DFT results

With HSEsol, we obtain for the (001) surface of Ca3 Ga1 In1 (Cmcm, orthorhombic) (10.5 Å film) an electronic DOS in a window of about ±0.2 eV centered on the Fermi energy of 0.502 states/eV per atom. With HISS, we obtain for a (100) thin film of Ir2 Si2 Sr1 (about 8 Å thick (on the ordered crystal's own axes), with Ni for the outermost Ir) an electronic DOS in a window of about ±0.2 eV centered on the Fermi energy of 0.474 states/eV per atom. Calculations on As1 Bi2 Te1 (R-3m, rhombohedral) with v2-sregTM (remark: doubtful) yield an electronic DOS in a window of about ±0.2 eV centered on the Fermi energy of 0.623 states/eV per atom and a mean Fermi velocity ⟨vF⟩ of 8.783 10⁵ m/s. Calculations on the (10-10) surface of Au2 Cu1 Ni3 Sn6 (P-31m, trigonal) (12.2 Å film) with PBEsol yield an electronic DOS in a window of about ±0.2 eV centered on the Fermi energy of 0.549 states/eV per atom.